Calculated properties

Task: estimate the r²SCAN result for rhombohedral B4C(0001) surface (3 B termination above C, from the bulk band edges).
Answer: ionization energy 5.6 eV

Q: What does HSE give for a phosphorus vacancy in CuPt-ordered AsIn2P (R3m)?
A: The transition level above valence band (+1/0) is 0.72 eV, the transition level below conduction band (+1/0) is 0.11 eV, the transition level above valence band (0/-1) is 0.75 eV and the transition level below conduction band (0/-1) is 0.08 eV.

Q: What does r²SCAN give for the (001) surface of La4ZnIn3 (P4/mmm) (ending in La over Zn)?
A: The work function is 2.9 eV.

Task: estimate the r²SCAN result for epsilon-Bi2O3(110) surface (BiO termination above BiO and 2 O, from the bulk band edges).
Answer: ionization energy 5.3 eV